crystal; symmetry; system; theory; remark; result
InSb2Te4; -; neutral Te-on-In antisite in a sheet, 28-atom cell; MS0; -; density of states within about 0.4 eV of the Fermi level 0.369 states/eV per atom
intermetallic MgYAl4; -; film with its surfaces parallel to the (100) planes, ~9 Å thick ({11-20} of the parent hexagonal lattice), outermost Mg replaced by Cd; BLYP; -; density of states within about 0.2 eV of the Fermi level 0.477 states/eV per atom
triclinic intermetallic Ir3Pt2Pd; #2; -; DFT (PBEsol); -; volume 14 Å³/atom
Ca2CdI6; P-31m; sheet, 2 layers; TASK; -; electron affinity 3.1 eV
orthorhombic intermetallic Sr5Au2Ag; #69; In dopant on an Au site (InAu) (site 2 of 2), 1 in every 8 substituted; DFT (PBEsol); -; "lattice constant a 11.74 Å; lattice constant b 11.74 Å; lattice constant c 15.48 Å; mean distance from the doped site to its 9 nearest neighbours 3.302 Å; change in volume per atom 1.501 %"
trigonal hafnium tantalum aluminum carbide Hf3TaAl2C2; #156; Sc dopant on a Hf site (ScHf) (site 2 of 3), 1 in every 12 substituted; DFT (r2SCAN); -; density of states within about 0.4 eV of the Fermi level 0.328 states/eV per atom
orthorhombic ZnBa2AsSb; #36; -; PET-OMat-S (machine-learned potential); -; "shear modulus (Hill average) 17.28 GPa; Young's modulus (Hill average) 44.27 GPa; highest zone-centre vibration of the computed cell 154.1 cm⁻¹; Poisson's ratio (Hill average) 0.281; longitudinal speed of sound in a polycrystal 3.307 km/s; transverse speed of sound in a polycrystal 1.827 km/s"
MgHgS2; Cm; (010) surface, 5.7 Å film; hybrid DFT (HSE06); doubtful: it includes the strain energy of another functional's geometry; surface energy 0.3 J/m2
tetragonal germanium; #136; (101) slab, 9.7-Å-thick slab passivated with hydrogen; hybrid DFT (HSE06); -; ionization potential 5.4 eV
trigonal Sn3TiS6Se2; #156; neutral Se monovacancy (VSe) (site 1 of 2), vs. pure elements, 36 atoms/cell; r²SCAN+D3(BJ)-ATM; -; formation energy 1.5 eV
InSnSe3; P-1; neutral Se vacancy (next to 2 In and 1 Sn), 30-atom cell; DFT (LDA); doubtful: the average over energy may be far from the value at the Fermi level itself, and can even change the other way; density of states within about 0.4 eV of the Fermi level 0.191 states/eV per atom
rhombohedral intermetallic MgLaPd2; #166; (11-20) slab, film 9.0 angstroms in thickness; DFT (PBEsol); -; work function 3.6 eV
tetragonal AgRaSF; #129; (100) slab, film 8.6 angstroms in thickness; HISS+SOC; -; calculated smallest direct gap 2.810 eV
1T-TiSSe; P3m1; sheet, 1 layer; r²SCAN+D3(BJ); -; cleavage energy 0.4 J/m2
monoclinic Pb3S2Se; #11; (010) slab, film 6.3 angstroms in thickness; hybrid DFT (HSE06); doubtful: it includes the strain energy of another functional's geometry; surface energy 0.4 J/m2
Cs2AgNbSe4; Fddd; Ti substituting for Nb, 1 in 4; revM06; -; "calculated widest gap near the Fermi level 2.566 eV; largest spin moment on one atom 0.164 μB"
MnAu6Cd2; C2/m; -; DFT (LDA); not the ground state; "density of states within about 0.4 eV of the Fermi level 0.298 states/eV per atom; spin polarisation near the Fermi level -8.27 %; largest spin moment on one atom 4.026 μB"
LiHfPtAl; F-43m; neutral Pt vacancy, 32-atom cell; DFT (r2SCAN); -; "mean outward shift of the defect site's first shell of neighbours -0.092 Å; largest shift of a host atom 0.167 Å"
intermetallic WIr; -; film with its surfaces parallel to the (110) planes, roughly 8 Å in thickness, outermost Ir sites occupied by Al; DFT (r2SCAN); -; density of states within about 0.2 eV of the Fermi level 0.670 states/eV per atom
cubic intermetallic ScCoCuIn; #216; neutral Co-on-In antisite (CoIn), vs. pure elements, 32 atoms/cell; MACE-MPA-0 (machine-learned potential); -; formation energy 0.9 eV
GaAl7As8; Amm2; Si substituting for Al (site 4 of 4), 1 in 21; hybrid DFT (HSE06); doubtful; substitution energy 2.3 eV
orthorhombic intermetallic AuAg2; #71; Cd dopant on an Au site (CdAu), 1 in every 9 substituted; DFT (r2SCAN); -; density of states within about 0.4 eV of the Fermi level 0.288 states/eV per atom
orthorhombic GaAlLi2K4P4; #23; -; PET-OMAD-S (machine-learned potential); -; bulk modulus 29 GPa
tetragonal intermetallic Ba2SrMg; #99; (110) slab, film 6.0 angstroms in thickness; r²SCAN+SOC; -; density of states within about 0.2 eV of the Fermi level 1.284 states/eV per atom
Ga2Al4As3Sb3; P3m1; neutral Ga-on-As antisite (next to 1 Al and 3 Ga), 48-atom cell, from the pure elements; DFT (PBEsol); -; formation energy 2.0 eV
orthorhombic zinc copper nickel selenide Zn2Cu3NiSe8; #44; -; PBEsol+DMFT; -; "largest lasting moment of a d shell in the paramagnet 0.180 μB; largest instantaneous moment of a d shell 1.131 μB; mass enhancement of the quasiparticles 1.088"
Ti5Ru4Al; P4/mmm; (110) surface, 8.7 Å film; DFT (PBEsol); -; surface energy 2.5 J/m2
monoclinic tantalum molybdenum silicide Ta7MoSi4; #5; middle pair; HSE12s; -; density of states within about 0.4 eV of the Fermi level 0.469 states/eV per atom
W3MoS6Te2; P-6m2; neutral Mo-on-Te antisite, 36-atom cell; r²SCANh; doubtful; "net spin moment of the cell 0.500 μB; largest spin moment on one atom 0.394 μB"
InGa3Al2N6; P31m; -; PET-MAD-S 1.6 (machine-learned potential); -; lowest optical phonon at the zone centre (negative if imaginary) 139.1 cm⁻¹
tetragonal intermetallic Hf5Fe4Pd; #123; (101) slab, film 12.1 angstroms in thickness; DFT (PBEsol); -; calculated band gap 0.0 eV
rhombohedral intermetallic Mg3Rh3In; #166; -; hybrid DFT (HSE06); -; density of states within about 0.4 eV of the Fermi level 0.218 states/eV per atom